Q: What does PBEsol + Landauer transport give for Ag at the Σ5 (310)[001] symmetric tilt grain boundary in fcc Ir (substituting for Ir, 4.28 solute atoms per nm²) (remark: the same calculation in r2SCAN missed its lab check on pure metals' clean boundaries; the solute changed the boundary's structure; may not be converged)?
A: The solute contribution to the specific grain boundary resistance is 0.018 fΩ m², the RA product is 0.802 fΩ m², the average electron reflection coefficient is 62.3 % and the Landauer conductance per unit area is 0.7760 ×10¹⁵ S/m².

Task: estimate the PBEsol + Landauer transport result for Mn substituting for Cu at the Σ5 (310)[001] symmetric tilt grain boundary in θ-CuAl2 (2.2 solute atoms/nm²) (remark: the same calculation in r2SCAN missed its lab check on pure metals' clean boundaries; may include another fault beside the boundary; the solute hardly binds there; the solute's site lies off the boundary plane; the functionals differ widely on the added resistance; what a magnetic solute adds depends strongly on the functional; the functionals differ on the solute's moment; may not be converged).
Answer: solute contribution to the specific grain boundary resistance 0.337 fΩ m², RA product 0.784 fΩ m², average electron reflection coefficient 42.9 % and Landauer conductance per unit area 0.5462 ×10¹⁵ S/m²

Q: What does PBEsol + Landauer transport give for Ta at the Σ5 (310)[001] symmetric tilt grain boundary in bcc W (substituting for W, 6.3 solute atoms per nm²) (remark: the same calculation in r2SCAN missed its lab check on pure metals' clean boundaries; may not be converged)?
A: The solute contribution to the specific grain boundary resistance is 0.27 fΩ m², the RA product is 1.30 fΩ m², the average electron reflection coefficient is 55.3 % and the Landauer conductance per unit area is 0.4248 ×10¹⁵ S/m².

Task: estimate the LDA + Landauer transport result for Mn substituting for Al at the Σ11 (113)[11̄0] symmetric tilt grain boundary of L1₂ Al₃Sc (0.9 solute atoms/nm²) (remark: the same calculation in r2SCAN missed its lab check on pure metals' clean boundaries; what a magnetic solute adds depends strongly on the functional; may not be converged).
Answer: solute contribution to the specific grain boundary resistance -0.050 fΩ m², RA product 1.66 fΩ m², average electron reflection coefficient 48.8 % and Landauer conductance per unit area 0.2933 ×10¹⁵ S/m²

Task: estimate the r²SCAN + Landauer transport result for Ni substitutionals on Ti sites at the (113) TB in C54 TiSi₂ (1.4 at./nm² of solute, a < b < c) (remark: this method missed its lab check on pure metals' clean boundaries; may not be converged).
Answer: solute contribution to the specific grain boundary resistance 0.1 fΩ m², RA product 1.78 fΩ m², average electron reflection coefficient 51.6 % and Landauer conductance per unit area 0.2906 ×10¹⁵ S/m²

Task: estimate the PBEsol + Landauer transport result for Si at the Σ7(321)[1̄11] symmetric tilt GB in fcc Cu (Cu-site substitution, solute areal density 4.18 nm⁻²) (remark: the same calculation in r2SCAN missed its lab check on pure metals' clean boundaries; may not be converged).
Answer: solute contribution to the specific grain boundary resistance 0.173 fΩ m², RA product 0.329 fΩ m², average electron reflection coefficient 27.3 % and Landauer conductance per unit area 0.8313 ×10¹⁵ S/m²

Task: estimate the r²SCAN + Landauer transport result for the fcc Rh Σ5(001) twist GB with Mo solute (Rh-site substitution, solute areal density 1.38 nm⁻²) (remark: this method missed its lab check on pure metals' clean boundaries; may not be converged).
Answer: solute contribution to the specific grain boundary resistance 0.039 fΩ m², RA product 0.437 fΩ m², average electron reflection coefficient 51.0 % and Landauer conductance per unit area 1.166 ×10¹⁵ S/m²

Task: estimate the r²SCAN + Landauer transport result for the F-decorated (213̄1) twin boundary of hcp-Ru (Ru-site substitution, solute areal density 3.21 nm⁻²) (remark: this method missed its lab check on pure metals' clean boundaries; the solute changed the boundary's structure; may not be converged).
Answer: solute contribution to the specific grain boundary resistance 0.132 fΩ m², RA product 0.899 fΩ m², average electron reflection coefficient 57.7 % and Landauer conductance per unit area 0.6413 ×10¹⁵ S/m²

Task: estimate the PBEsol + Landauer transport result for Sn at the Σ11 (332)[1-10] symmetric tilt grain boundary in bcc Mo (substituting for Mo, 1.07 solute atoms per nm²) (remark: the same calculation in r2SCAN missed its lab check on pure metals' clean boundaries; may not be converged).
Answer: solute contribution to the specific grain boundary resistance -0.004 fΩ m², RA product 0.882 fΩ m², average electron reflection coefficient 52.4 % and Landauer conductance per unit area 0.5940 ×10¹⁵ S/m²

Q: What does LAK + Landauer transport give for (101)-twinned MnP-type NiSi with Si replaced by Al at the twin boundary (0.99 solute atoms/nm²) (remark: the same calculation in r2SCAN missed its lab check on pure metals' clean boundaries; a lower structure may exist; may not be converged)?
A: The solute contribution to the specific grain boundary resistance is 0.21 fΩ m², the RA product is 1.97 fΩ m², the average electron reflection coefficient is 54.9 % and the Landauer conductance per unit area is 0.2791 ×10¹⁵ S/m².

Q: What does r²SCAN + Landauer transport give for O at the Σ5 (001) twist grain boundary in fcc Al (interstitial, 2.51 solute atoms per nm²) (remark: this method missed its lab check on pure metals' clean boundaries; the solute changed the boundary's structure; may not be converged)?
A: The solute contribution to the specific grain boundary resistance is 0.093 fΩ m², the RA product is 0.375 fΩ m², the average electron reflection coefficient is 35.4 % and the Landauer conductance per unit area is 0.9446 ×10¹⁵ S/m².

Task: estimate the r²SCAN + Landauer transport result for NiAl (CsCl prototype) with Al replaced by Si at the Σ5 [001](210) STGB (2.73 solute atoms/nm²) (remark: this method missed its lab check on pure metals' clean boundaries; may not be converged).
Answer: solute contribution to the specific grain boundary resistance 0.060 fΩ m², RA product 0.877 fΩ m², average electron reflection coefficient 47.2 % and Landauer conductance per unit area 0.5378 ×10¹⁵ S/m²